DFT results

| Formula | Space group | System | Method | Remark | Result |
|---|---|---|---|---|---|
| Na3SbCo2O6 | C2/m, No. 12 | (0 1 0) slab, 4.5 Å thin film | PBEsol | - | net magnetic moment μ 0.50 Bohr magnetons per atom |
| Ca4TiN4 | P-1 | Ta substituting for Ti, 1 in 4 | HSE06 | doubtful: it includes the strain energy of another functional's geometry | ΔE_sub 0.88 eV |
| Y3Sc2InN6 | Pmm2, No. 25 | - | SevenNet-l3i5 (machine-learned potential) | - | average volume per atom 13.5 Å^3/atom |
| PtPd6Cu | Fm-3m, No. 225 | - | HSE06 | - | near-Fermi-level density of states (DOS, window half-width ≈ 0.4 eV) 0.880 states/eV per atom |
| SrGaAlSe4 | P4/nbm | (101) surface, 12.0 Å film | PBEsol | - | ionization potential (IP) 5.76 eV |
| TlSe-type InGaSe2 | - | - | HSE06 | - | near-Fermi-level density of states (DOS, window half-width ≈ 0.4 eV) 0.102 states/eV per atom |
| Co3Ni | I4/mmm, No. 139 | - | r²SCAN | without LO-TO splitting | top zone-centre optical mode 265 cm-1 |
| ZrTaTiWC4 | Cm, No. 8 | - | TPSS | - | near-Fermi-level density of states (DOS, window half-width ≈ 0.4 eV) 0.348 states/eV per atom |
| Y2GeCl2 | - | sheet | PBEsol | - | near-Fermi-level density of states (DOS, window half-width ≈ 0.4 eV) 0.200 states/eV per atom |
| SnGe3 | R-3, No. 148 | (11-20) slab, 15.5 Å thin film | r²SCAN | - | mean distance to the closest neighbouring atom 2.549 angstrom; slab thickness d between the centres of the outermost atoms 15.17 angstrom; shortest nearest-neighbor distance 2.452 angstrom |
| Mg3Ag4Al | I4/mmm, No. 139 | Au at the Mg position (14-fold site), 3.7% Au doping | r²SCAN+SOC | - | near-Fermi-level density of states (DOS, window half-width ≈ 0.4 eV) 0.219 states/eV per atom |
| PaRu2In | I4/mmm | Sn substituting for In, under -0.8% of biaxial strain in the (001) plane, 25% Sn | PBEsol | - | a 4.630 angstrom; lattice parameter c 6.786 angstrom; average bond length at the dopant site (8 nearest neighbors) 2.836 angstrom; volumetric strain based on volume per atom 1.249 % |
| NbWMo2 | Fm-3m | neutral Mo-on-W antisite, 32-atom cell, from the pure elements | rev-vdW-DF2 | doubtful: it includes the strain energy of another functional's geometry | defect formation enthalpy ΔH_f 0.05 eV |
| L12 Fe3Pt | Pm-3m | Ni substituting for Pt, 1 in 8 | r²SCAN | - | a 3.728 angstrom; average bond length at the dopant site (12 nearest neighbors) 2.581 angstrom; volumetric strain based on volume per atom -1.252 % |
| Mg2SbAsTe4Br2 | Cm, No. 8 | - | HSE06 | - | average volume per atom 31.6 Å^3/atom |
| Zr5TaZn4 | P4/mmm, No. 123 | (1 1 0) slab, 4.7 Å thin film | HSE06 | - | work function φ 3.69 eV |